Simulation summary

* Ta2BAs [P63/mmc, hexagonal]: DFT (PBE) mean atomic volume 14.8 Å³/atom
* TlFe2F7 [Ima2, orthorhombic]: r²SCAN+U mean atomic volume 14.5 Å³/atom